DFT results

SiO$_{2}$/Si(110):P_Si, interface site, graded model, 1.59×10¹⁴ per cm² by r2SCAN (remark: a nearly equal site gives another shift; includes band bending; an idealized interface; this method failed its lab check) → ΔV$_{dopant}$ (electron energy, SiO$_{2}$ − Si) -0.60 eV
B-for-Si substitution at the abrupt interface of SiO$_{2}$ with (110)-oriented Si, 1.59×10¹⁴ per cm² by HSE06 (remark: a nearly equal site gives another shift; includes band bending; an idealized interface; this method failed its lab check) → ΔV$_{dopant}$ (electron energy, SiO$_{2}$ − Si) 0.32 eV
Sb-for-Ge or Sb-for-Si substitution at the heterointerface of SiO$_{2}$ on (001)-oriented Si$_{0.75}$Ge$_{0.25}$, 1.66×10¹⁴ per cm² by r2SCAN (remark: includes band bending; an idealized interface; this method failed its lab check) → electron potential energy step due to the dopant, SiO$_{2}$ side minus Si$_{0.75}$Ge$_{0.25}$ side -0.65 eV